Crystal, Space group, Case, Functional, Remark, Result
GdCuO3, R-3c, -, r2SCAN+U, -, elongation of the equilibrium crystal shape 1; flatness of the minimum-surface-energy crystal shape 1.07; largest {hkl} Wulff area fraction 48 %; average surface energy of the equilibrium crystal shape 1.26 J/m^2; nanoparticle formation energy (size 5 nm) -2.093 eV/atom; equilibrium crystal shape (ECS) sphericity Ψ 0.93
Re3Co, P63/mmc, (10-10) surface, RPBE, "on (10−10), next to Co and Re", RPBE energy of N2 fragments coadsorbed on neighboring sites -1.48 eV
Ni3GeBi, "P-6m2, No. 187", -, r2SCAN+rVV10, -, ΔE_f -0.10 eV/atom
Zr2SbN2, "P-3m1, No. 164", -, DFT (PBEsol), -, rigidity modulus 34 GPa; E-modulus 95 GPa
TiPb2OF6, "C2/m, No. 12", -, HSE06 hybrid DFT, -, calculated E_g (direct) 4.36 eV; bandgap calculated with spin–orbit coupling (SOC) 4.33 eV
Pt8Ni3Co4, "I4/mmm, No. 139", -, DFT (PBEsol), -, K_0 256 GPa
ZrSiSb, P4/nmm, -, r2SCAN meta-GGA, -, ΔE_f -0.63 eV/atom
AlRuLu, "Pnma, No. 62", -, r2SCAN meta-GGA, -, mean atomic volume 18.1 Å^3/atom